At the MEAM (force field) level, orthorhombic Pt₇Ni₅ (space group Pmm2, orthorhombic) (-1% biaxial strain in the (010) plane) shows an average volume per atom of 13.3 Å³ per atom.